DFT results

Crystal, Space group, Theory, Remark, Result, expt.
zinc-blende ZnTe, -, HSEsol, -, ωTO(Γ) 183 cm⁻¹, zone-centre TO phonon = 180 cm⁻¹ (300 K)
rock-salt europium monoselenide, -, PBE0, -, ωTO(Γ) 120 cm⁻¹, "zone-centre TO phonon = 134 cm⁻¹ (cubic, 2 K, IR measurement)"
3C-aluminium nitride, -, r2SCAN+D3, -, ωTO(Γ) 673 cm⁻¹, zone-centre TO phonon = 655 cm⁻¹ (zincblende)
terbium(III) phosphate, I4_1/amd, HSEsol, the highest polar mode's, ωTO(Γ) 1088 cm⁻¹, -
tiemannite (mercury(II) selenide), -, RPBE, -, ωTO(Γ) 98.2 cm⁻¹, zone-centre TO phonon = 121 cm⁻¹ (cubic)
2H-tungsten(IV) selenide, P6_3/mmc, r2SCAN+D3, the highest polar mode's, ωTO(Γ) 309 cm⁻¹, -
α-CsCl, Pm-3m, RPBE, -, ωTO(Γ) 48.3 cm⁻¹, zone-centre TO phonon = 99.3 cm⁻¹
YAG (yttrium aluminium garnet), Ia-3d, r2SCAN+D3, the highest polar mode's, ωTO(Γ) 799 cm⁻¹, -
diamond-cubic germanium, Fd-3m, HSE06+D3, -, ωTO(Γ) 313 cm⁻¹; ωLO(q → 0) 313 cm⁻¹, "zone-centre TO phonon = 37.3 meV (zone-centre optical phonon), zone-centre LO phonon = 301 cm⁻¹ (diamond, 298 K)"
rock-salt europium monosulfide, Fm-3m, HSEsol, -, ωTO(Γ) 179 cm⁻¹, "zone-centre TO phonon = 186.5 cm⁻¹ (cubic, 2 K, IR measurement)"
NaCl-type rubidium iodide, -, PBE+D3, -, ωTO(Γ) 76.5 cm⁻¹, zone-centre TO phonon = 77 cm⁻¹
rock-salt silver monobromide, -, DFT-PBE, -, ωTO(Γ) 67.6 cm⁻¹, zone-centre TO phonon = 80 cm⁻¹ (infrared reflectivity oscillator fit)
indium monoantimonide-I, -, HSEsol, -, ωTO(Γ) 183 cm⁻¹, "zone-centre TO phonon = 5.21 THz (single crystal, 298 K)"
zinc-blende aluminium antimonide, -, vdW-DF3-opt2, -, ωTO(Γ) 308 cm⁻¹, "zone-centre TO phonon = 39.5 meV (single crystal, 300 K, p-type, infrared reflectivity)"
NaCl-type lanthanum monosulphide, -, DFT (LDA), -, ωTO(Γ) 275 cm⁻¹, -
cubic barium difluoride, Fm-3m, vdW-DF-cx, -, ωTO(Γ) 181 cm⁻¹, zone-centre TO phonon = 186 cm⁻¹